First-principles data

When C1 N1 S2 Sc4 (space group P2/m, no. 10) is calculated with PBEsol, the cell volume per atom is 14.3 Å^3/atom.

When Al1 As1 Ge1 Sr2 (space group P2₁/m, no. 11) is calculated with r²SCAN, the cell volume per atom is 29.8 Å^3/atom.

When the ordered CdS₀.₂Te₀.₈(100) surface (space group Imm2, no. 44) (4.5 Å slab) is calculated with WC, the EA is 3.30 eV.

When a 2D sheet of S4 Sn1 Zr1 (space group Pmc2₁, no. 26) (number of layers: 2) is calculated with HSE06+D3, the EA is 6.07 eV.

We ran HSE06 on the antifluorite K₂Po(111) surface (14.3 Å slab) and found that its mean nearest-neighbour distance is 3.610 Å, its vertical distance between the film's topmost and bottommost nuclei is 11.93 Å and its shortest interatomic distance is 3.591 Å.

When a Sb substitutional on As (site 3 of 5) in Al2 As5 B4 P1 (space group Cm, no. 8) (sublattice concentration 1/15) is calculated with LDA (remark: doubtful: it includes the strain energy of another functional's geometry), the substitution energy is 0.88 eV.

When Al2Ga4AsP5 (space group P1) is calculated with r²SCAN (remark: doubtful), the average electron effective mass is 0.33 m_0.

We ran SCAN+rVV10 on a neutral Mg vacancy in LiMgCl2Br (space group P21/m) (30-atom cell, from the pure elements) (remark: doubtful: it includes the strain energy of another functional's geometry) and found that its defect formation enthalpy ΔHf is 7.47 eV.

When Ag2 Ca3 Zn1 (space group P4/mmm, no. 123) is calculated with PBEsol, the electronic density of states near the Fermi level (within about 0.2 eV) is 0.760 states/eV per atom.

We ran PBEsol on neutral antisite Al on the Fe sublattice (next to 4 Al, 3 Co and 7 Fe) in Al2 Co1 Fe4 (space group R-3m, no. 166) (28-atom supercell) and found that its average outward displacement of the defect's nearest neighbors is 0.030 Å and its largest displacement of a host atom is 0.087 Å.

When the Ba2 H2 Se1(10-11) surface (space group P-3m1, no. 164) (10.4 Å slab) is calculated with HISS, the VBM depth below vacuum is 3.68 eV.

When Al1 Cu2 Pt1 (space group P4/mmm, no. 123) is calculated with PBEsol, the electronic density of states near the Fermi level (within about 0.4 eV) is 0.366 states/eV per atom.

We ran evGW0@r²SCAN on a neutral Si interstitial in Ge5Si3 (space group Amm2) (48-atom cell) and found that its theoretical largest energy gap near the Fermi level is 0.499 eV and its theoretical energy of the lowest unoccupied state relative to the highest occupied state is 0.499 eV.

When the (100) surface of Rb4KF5 (space group I4/mmm) (5.9 Å film) is calculated with HSE06, the E_surf is 0.37 J m-2.

We ran HSE12s on the (100) surface of Rh2Pt (space group Pnma) (8.1 Å film) and found that its E_vac − EF is 4.43 eV.

When the (10-10) surface of PdNiGe (space group P-62m) (21.5 Å film) is calculated with HSE06, the E_vac − EF is 4.61 eV.

When Ge4 Si3 Ta1 (space group P-43m, no. 215) is calculated with LDA, the electronic density of states near the Fermi level (within about 0.4 eV) is 0.507 states/eV per atom.

We ran SevenNet-0 (machine-learned potential) on Ge2 Ni5 S8 Sb1 (space group I-4m2, no. 119) (distant dopant pair) (remark: doubtful: it relaxed to a cell whose proportions differ from the given one's by over 8%) and found that its pair interaction energy E_int (negative values indicate attraction) is -0.105 eV.

We ran r²SCAN on neutral antisite In on the As sublattice (next to 3 Ga and 1 In) in As2 Ga3 In1 N2 (space group Pm, no. 6) (32-atom supercell) and found that its average outward displacement of the defect's nearest neighbors is 0.127 Å and its largest displacement of a host atom is 0.262 Å.

When the (11-20) surface of MgCd3S2Se2 (space group R3m) (10.5 Å film) is calculated with HSE03, the theoretical electronic band gap is 2.32 eV.

We ran B3LYP on ordered Hf₀.₅Ti₀.₅O₂ (space group P-42₁m, no. 113) and found that its theoretical largest energy gap near the Fermi level is 4.134 eV and its theoretical energy of the lowest unoccupied state relative to the highest occupied state is 4.134 eV. When Hf0.5Ti0.5O2 (orthorhombic, Pbcn) is measured, the optical gap is 3.42 eV (film, annealed, indirect allowed transition, XPS Hf:Ti 0.38:0.62, optical absorption).

We ran rVV10 on Mo3VSe7Te (space group P3m1) and found that its E_f is -0.54 eV/atom.

We ran r²SCAN on Nb1 S6 Se4 Sn4 (space group P3m1, no. 156) and found that its electronic density of states near the Fermi level (within about 0.4 eV) is 0.172 states/eV per atom.

We ran r²SCAN on neutral antisite P on the As sublattice in Al2 As1 Ga2 P3 (space group C2, no. 5) (vs. pure elements, 32 atoms/cell) (remark: doubtful: it includes the strain energy of another functional's geometry) and found that its defect formation enthalpy ΔHf is -0.19 eV.

We ran PBEsol+DMFT on an In substitutional on Zn in C2 Cr4 P1 Zn1 (space group P-6m2, no. 187) (sublattice concentration 1/4) and found that its largest persistent d-electron local moment in the paramagnet is 0.813 Bohr magnetons and its maximum instantaneous local moment of a d shell is 2.175 Bohr magnetons.

We ran HSE06 on a neutral In vacancy (site 2 of 2) in CaIn6Ga (space group P4/mmm) (32-atom cell, from the pure elements) (remark: doubtful: it includes the strain energy of another functional's geometry) and found that its defect formation enthalpy ΔHf is 0.65 eV.

When neutral antisite Sn on the Pd sublattice (next to 3 Sn and 6 Y) in Pd1 Sn1 Y1 (space group P31m, no. 157) (27-atom supercell) is calculated with r²SCAN, the average outward displacement of the defect's nearest neighbors is 0.109 Å and the largest displacement of a host atom is 0.133 Å.

We ran PBEsol on an Al substitutional on Ni in Ni1 Si1 (space group Pmmn, no. 59) (sublattice concentration 1/16) and found that its electronic density of states near the Fermi level (within about 0.4 eV) is 0.350 states/eV per atom.

We ran PBEsol on Be2 S1 Se4 Zn3 (space group I-4m2, no. 119) and found that its theoretical largest energy gap near the Fermi level is 1.897 eV and its theoretical energy of the lowest unoccupied state relative to the highest occupied state is 1.897 eV.

When Ag1 Pd1 Rh1 (space group P2/m, no. 10) is calculated with BEEF-vdW, the electronic density of states near the Fermi level (within about 0.4 eV) is 1.388 states/eV per atom.

We ran HSE06 on the (100) surface of Ag5Se2S (space group Imm2) (10.9 Å film) (remark: doubtful: it includes the strain energy of another functional's geometry) and found that its E_surf is 0.23 J m-2.

We ran PET-OMAD-S (machine-learned potential) on an Ag substitutional on Cu (10-fold site) in Al5 Cu3 Ir2 (space group C2/m, no. 12) (sublattice concentration 1/12) and found that its substitution energy is 0.47 eV.